| crystal | space group | theory | remark | calculated direct band gap [eV] |
|---|---|---|---|---|
| Rb3RuO5 | P3121 | hybrid DFT (HSE06) | - | 1.68 |
| Na3Pm2YSe6 | C2/m | hybrid DFT (HSE06) | 4f levels left out | 3.00 |
| KSrPuO4 | Cm | hybrid DFT (HSE06) | - | 2.92 |
| NiPdF6 | R-3 | hybrid DFT (HSE06) | - | 3.44 |